First-principles data

With r²SCAN, we obtain for the complex formed by hafnium at the silicon position and carbon at the silicon position (HfSi–CSi) in beta-Si3N4 (P6_3/m) (charge -2, C1 symmetry, local vibrational mode: the highest of 2, mainly a stretch of N-C) a share of the mode's kinetic energy (on the defect's C) of 0.60, a share of the mode's kinetic energy (on an N 1.31 Å from the defect's C) of 0.36 and an angle of the motion from the c axis (for the defect's C) of 60 degrees.

Calculations on a freestanding 0.17 nm (010) film of NiSi (Pnma) (thickness 1 ML, temperature 300 K, current direction [100]) with PBEsol on rescaled r²SCAN geometries (remark: not checked against measurements; as cut, the layer is separate chains rather than a bonded sheet; partly reconstructed from the ideal cut) yield a ballistic conductance per width (Fermi level shifted by -0.2 eV) of 3.27 G₀/nm, a ballistic conductance per width (Fermi level shifted by -0.1 eV) of 2.76 G₀/nm, a ballistic conductance per width (Fermi level shifted by +0.1 eV) of 1.48 G₀/nm and a ballistic conductance per width (Fermi level shifted by +0.2 eV) of 1.58 G₀/nm.